With hybrid DFT (HSE06), we obtain for ordered MgSn0.5Ge0.5P2 (I-4, No. 82) a ΔHf of -0.38 eV atom⁻¹.

With hybrid DFT (HSE06), we obtain for ordered Cd0.25Zn0.75S (P-43m, No. 215) a ΔHf of -0.91 eV atom⁻¹.

With DFT (r2SCAN), we obtain for Ca2Pd2Si (Fdd2, No. 43) a ΔHf of -0.83 eV atom⁻¹.

With hybrid DFT (HSE06), we obtain for Sr7CrTi6Ir2O24 (Cm, No. 8) a ΔHf of -2.80 eV atom⁻¹.

Calculations on Hf16Ti16BC31 (P4/mmm, No. 123) (nonmagnetic calculation) with DFT (r2SCAN) yield a ΔHf of -0.94 eV atom⁻¹.

With r2SCAN+rVV10, we obtain for TlNiS (P2_1/c, No. 14) a ΔHf of -0.35 eV atom⁻¹.

Calculations on Y2Pd2Ge3 (Cmcm, No. 63) with DFT (r2SCAN) yield a ΔHf of -0.91 eV atom⁻¹.

With DFT (r2SCAN), we obtain for Rh3Zn2Ga (Cmmm, No. 65) a ΔHf of -0.60 eV atom⁻¹.

Calculations on CuIn31Sn16Se16 (P2, No. 3) with r2SCAN+rVV10 yield a ΔHf of -0.27 eV atom⁻¹.

Calculations on La2CuAl7 (I4/mmm, No. 139) with DFT (r2SCAN) yield a ΔHf of -0.46 eV atom⁻¹.

With DFT (r2SCAN), we obtain for Ra3Ga2O6 (I4/mmm) a ΔHf of -2.39 eV atom⁻¹.

Calculations on Ca23ZnSn4O32 (Cmmm) with r2SCANh yield a ΔHf of -2.91 eV atom⁻¹.

With DFT (r2SCAN), we obtain for ZnP2 (P41212) a ΔHf of -0.33 eV atom⁻¹. Experiment gives it a formation enthalpy of -101.7 kJ/mol (tetragonal, 298 K).

With r2SCAN+rVV10, we obtain for Na3GeSe3 (P2_1/c, No. 14) a ΔHf of -1.03 eV atom⁻¹.

With r2SCAN+rVV10, we obtain for BiRuO5 (P1, No. 1) a ΔHf of -0.93 eV atom⁻¹.

Calculations on Ir3Ge4 (Pnma) with DFT (r2SCAN) yield a ΔHf of -0.29 eV atom⁻¹.